{"compound": "L21 Ru2FeSn", "system": "(110) surface plane, d_slab = 6.5 Å", "method": "DFT (r2SCAN)", "remark": "doubtful", "E_vac − EF [eV]": 4.50}
{"compound": "Ge1 Ni2 Si1", "space_group": "P2_1/m", "system": "(010) surface plane, d_slab = 6.8 Å", "method": "DFT (PBE)", "E_vac − EF [eV]": 4.61}
{"compound": "Se2 Te2 Ti1 Zr1", "space_group": "Pm", "system": "freestanding sheet, 1 monolayer", "method": "optB88-vdW", "remark": "doubtful", "E_vac − EF [eV]": 5.04}
{"compound": "Al2 Mg1", "space_group": "P-3m1", "system": "(11-20) surface plane, d_slab = 4.4 Å", "method": "vdW-DF-C09", "E_vac − EF [eV]": 3.59}
{"compound": "Al1 Ga1 Sb2", "space_group": "R3m", "system": "(11-20) surface plane, d_slab = 6.6 Å", "method": "PBE+D3(BJ)", "E_vac − EF [eV]": 4.66}
{"compound": "tantalum carbide", "space_group": "P6_3mc", "system": "(11-20) surface plane, d_slab = 8.6 Å", "observed": "TaC (Fm-3m): work function = 3.7 eV (approximate, in vacuum)", "method": "DFT (PBEsol)", "E_vac − EF [eV]": 4.11}
{"compound": "Mo2 Si6 W1", "space_group": "C222", "system": "(001) surface plane, d_slab = 13.2 Å", "method": "SCAN", "E_vac − EF [eV]": 4.19}
{"compound": "Si4 Ta1 W1", "space_group": "Cmmm", "system": "(010) surface plane, d_slab = 4.0 Å", "method": "optB86b-vdW", "E_vac − EF [eV]": 4.59}
{"compound": "C2 Cu1 N2 S2", "space_group": "P-1", "system": "freestanding sheet, 1 monolayer", "method": "DFT (PBEsol)", "remark": "not the ground state; doubtful: the run may have ended in a false, metastable or unconverged electronic or spin state", "E_vac − EF [eV]": 5.75}
{"compound": "Nb3 O8 Ta1", "space_group": "Cmmm", "system": "(010) surface plane, d_slab = 3.5 Å", "method": "DFT (PBEsol)", "E_vac − EF [eV]": 5.49}
{"compound": "ε-Au3In", "system": "(100) surface plane, d_slab = 7.1 Å", "method": "PBE+D3(BJ)", "E_vac − EF [eV]": 4.63}
{"compound": "Ga1 Se1 Te1 Tl1", "system": "freestanding sheet", "method": "DFT (r2SCAN)", "remark": "doubtful", "E_vac − EF [eV]": 4.90}